- AlB4P3As2 (R3m), neutral Al-on-B antisite (site 4 of 4), 70-atom cell, from the pure elements: DFT-r2SCAN defect formation energy -0.3 eV
- ordered In0.125Ga0.375Al0.5Se (P3m1, No. 156), neutral Ga vacancy (site 3 of 3), 48-atom supercell, elemental reference states: r2SCAN+D3(BJ) defect formation energy 2.1 eV